Computed values

At the r²SCAN+D3(BJ) level, TeAs₂ (P3̄m1) (+1.5% [11̄00] uniaxial strain, lateral dimensions fixed) shows a strain energy of 1.829 meV/atom and a uniaxial stress (+ tensile, − compressive) of 1.683 GPa.
At the PET-OMat-S (machine-learned potential) level, FeRh3Al2 (P4/mmm) (-1.6% biaxial strain in the (001) plane) shows a strain energy of 5.028 meV/atom and a direction-averaged in-plane stress σ_ip (positive for tension) of -3.570 GPa.
According to Stillinger-Weber (force field), Zn₄S₂SeTe (Pm) (-2.4% biaxial (001) strain at constant perpendicular cell length) has a strain energy of 17.63 meV/atom and a direction-averaged in-plane stress σ_ip (positive for tension) of -5.397 GPa.
At the rigid-ion Morse (force field) level, high-temperature barium metasilicate ((100) biaxial strain, ε = -2.4%) shows a strain energy of 5.072 meV/atom and a direction-averaged in-plane stress σ_ip (positive for tension) of -2.139 GPa.
At the MS2 level, CuAu-type copper indium sulfide (uniaxial strain ε = -1% along [110]) shows a strain energy of 0.299 meV/atom and a uniaxial stress (+ tensile, − compressive) of -0.397 GPa.
At the PET-OMat-S (machine-learned potential) level, Hf₃TiTa₄Si₄ (Amm2) (-3% [010] uniaxial strain, lateral dimensions fixed) shows a strain energy of 18.46 meV/atom and a uniaxial stress (+ tensile, − compressive) of -11.70 GPa.
According to MACE-MPA-0 (machine-learned potential), Ni6CuGe (P-6m2) (+3% uniaxial strain along [1-100], other dimensions held) has a strain energy of 7.798 meV/atom and a uniaxial stress (+ tensile, − compressive) of 7.190 GPa.
According to EAM (force field), Co₄Ni (Immm) ((100) biaxial strain, ε = +0.8%) has a strain energy of 1.695 meV/atom and a direction-averaged in-plane stress σ_ip (positive for tension) of 2.951 GPa.
According to r²SCAN+D3(BJ)-ATM, ZnGaAsS (R3m) ((0001) biaxial strain, ε = +0.8%) has a strain energy of 1.425 meV/atom and a direction-averaged in-plane stress σ_ip (positive for tension) of 1.332 GPa.
According to rVV10, InSe (indium monoselenide) (C2/m) (+2% [100] uniaxial strain, lateral dimensions fixed) (remark: doubtful: it relaxed to a cell whose proportions differ from the given one's by over 8%) has a strain energy of 3.307 meV/atom and a uniaxial stress (+ tensile, − compressive) of 1.863 GPa.
According to vdW-DF3-opt1, Hf₂Ge (I4/mcm) (+3% [110] uniaxial strain, lateral dimensions fixed) (remark: doubtful) has a strain energy of 11.51 meV/atom.
According to r²SCAN, In3Ga2Sb5 (I-4m2) (+1.5% shear strain between [110] and [001]) has a strain energy of 0.733 meV/atom and a σ_shear of 0.487 GPa.